DFT results

1. tetragonal FeGa2S4 in P-42m, #111, on the lattice of FeGa2Se4: PBEsol D(E) averaged from about 0.2 eV below to about 0.2 eV above EF 0.323 states/eV per atom, spin polarization near the Fermi level -100 %, maximum atom-resolved spin moment 3.226 μ_B
2. orthorhombic IrAl5 in Pmmm, #47, +2.4% biaxial strain in the (010) plane: PBEsol D(E) averaged from about 0.2 eV below to about 0.2 eV above EF 0.359 states/eV per atom, E_strain 10.14 meV atom⁻¹, average in-plane stress (tensile positive) 4.384 GPa